When the band of the Si-N stretch of NH2 bonded to Si (3 modes per cell) at the reacting site before the step N-H* + HfCp(NMe2)3 → N-Hf(C5H5)(NMe2)2* + HNMe2 on β-Si3N4(0001) (NH2: 6.0 nm⁻², NH: 6.0 nm⁻²) (1.5 nm² cell) is calculated with rev-vdW-DF2 (remark: such values missed their lab check in r2SCAN+rVV10), the harmonic freq. (intensity-weighted avg.) is 810 cm⁻¹.

We ran RPBE at r²SCAN's lattice on As on B's site next to interstitial H in cubic BAs [F-43m] (charge 0, C3v symmetry, local vibrational mode: the highest of 2, mainly a stretch of As-H) and found that its harmonic vibrational frequency (64-site supercell, single k-point) is 1715 cm⁻¹.

When a gain peak (mostly the symmetric C-H stretch of CH2 bonded to two C) in the infrared difference spectrum (after less before, reacting groups only, field normal to the surface, 20 cm-1 line width) of the step O-H* + O-Si(nPr)Cl2* → (O)2Si(nPr)Cl* + HCl (earlier: Si(nPr)Cl3 binds at O-H and loses Cl as HCl) on amorphous SiO2 with 4.1 OH per nm² (1.5 nm² cell) is calculated with r²SCAN+rVV10 (remark: such values missed their lab check in r2SCAN+rVV10; one small patch, and a learned potential made the glass; the product may have lower forms), the harmonic vibrational wavenumber ν̃ is 3020 cm⁻¹.

When a complex of B incorporated on the Ga sublattice and interstitial Ga (B_{Ga}–Ga_{i}) in GaN (gallium nitride) (charge +1, Cs symmetry, local vibrational mode: the 2nd highest of 2, in a phonon gap) is calculated with RPBE at r²SCAN's lattice (remark: its lab check passed, but had no case like this), the ω_harm is 483 cm⁻¹.

We ran rev-vdW-DF2 on the band of the bend of SiH bonded to three Si (8 modes per cell) beside the reacting site before the step SnCl4(g) → SnCl3* + Cl* (at two bonded surface atoms (bare Si and bare Si)) on otherwise H-covered Si(110) (1.3 nm² cell) and found that its harmonic freq. (intensity-weighted avg.) is 603 cm⁻¹.

We ran rev-vdW-DF2 on the band of the symmetric Ru-Mo stretch of Mo bonded to three Cl and four Ru (mixed with the motion of the slab's own bonds; Mo-Cl stretch of Cl bonded to Mo and Ru; one mode per cell) at the reacting site after the step MoCl4* → MoCl3* + Cl* (earlier: MoCl5 dissociates at its bond to Cl) on clean (0001) surface of ruthenium (1.0 nm² cell) (remark: such values missed their lab check in r2SCAN+rVV10; the product may have lower forms) and found that its harmonic vibrational wavenumber ν̃ is 301 cm⁻¹.

We ran r2SCAN on Si on Hf's site next to a vacancy of Hf in HfO2 [Pca21] (charge -4, C1 symmetry, local vibrational mode: the 3rd highest of 3, mostly of atoms other than the defect's Si) (remark: its lab check passed, but had no case like this; may lie within the host's longitudinal optical band) and found that its ω_harm is 830 cm⁻¹, its harmonic frequency with the defect's ²⁸Si replaced by ³⁰Si is 827 cm⁻¹ and its harmonic LVM frequency with one ¹⁶O located 1.66 Å from the defect Si replaced by ¹⁸O is 811 cm⁻¹.

We ran r²SCAN+rVV10 on the band of the In-O stretch of O bonded to Al, Ga and In (mixed with the bend of OH bonded to Al and In; one mode per cell) at the reacting site before the step O-H* + O-AlMe2* → (O)2AlMe* + CH4 (earlier: AlMe3 monomer binds at O-H and loses Me as CH4) on amorphous InGaZnO4 slab bearing 6.9 OH per square nanometer of surface (1.2 nm² cell) (remark: such values missed their lab check in r2SCAN+rVV10; one small patch, and a learned potential made the glass; noisy force constants; less sure, as it couples to atoms that were held) and found that its harmonic vibrational wavenumber ν̃ is 385 cm⁻¹.

We ran r²SCAN+rVV10 on the band of the bend of CH bonded to two C and Mo (mixed with the C-C stretch of CH bonded to two C and Mo; the highest in wavenumber of 6 such; one mode per cell) at the reacting site after the step aniline → NHPh* + H* (aniline dissociates at a bond to H) on clean (110) surface of molybdenum (1.1 nm² cell) (remark: such values missed their lab check in r2SCAN+rVV10; the product may have lower forms) and found that its harmonic vibrational wavenumber ν̃ is 1374 cm⁻¹.

When Al on La's site next to Y on La's site in hexagonal La2O3 [P-3m1] (charge 0, C1 but nearly Cs symmetry, local vibrational mode: the 3rd highest of 4) is calculated with PBEsol at r²SCAN's lattice (remark: its lab check passed, but had no case like this), the ω_harm is 630 cm⁻¹.

When a complex of C incorporated on the Si sublattice and a H interstitial defect (C_{Si}–H_{i}) in zinc blende Si0.5Ge0.5 (an ordered alloy, charge 0, C3v symmetry, local vibrational mode: the 2nd highest of 4, a bend or wag of H across its bond to C, 2-fold degenerate) is calculated with PBEsol at r²SCAN's lattice, the harmonic vibrational frequency (64-site supercell, single k-point) is 889 cm⁻¹.

When a complex of Hf incorporated on the In sublattice and interstitial O (Hf_{In}–O_{i}) in cubic In2O3 (charge -1, C1 symmetry, local vibrational mode: the 3rd highest of 5, mostly of atoms other than the defect's O) is calculated with RPBE at r²SCAN's lattice (remark: its lab check passed, but had no case like this; may lie within the host's longitudinal optical band), the harmonic vibrational frequency (80-site supercell, single k-point) is 675 cm⁻¹.

When a complex of an O vacancy and a H interstitial defect (V_{O}–H_{i}) in bixbyite Y2O3 (charge -1, C1 symmetry, local vibrational mode: the 2nd highest of 3) is calculated with r2SCAN, the ω_harm is 1123 cm⁻¹ and the harmonic LVM frequency ω after D-for-H substitution at the defect is 807 cm⁻¹.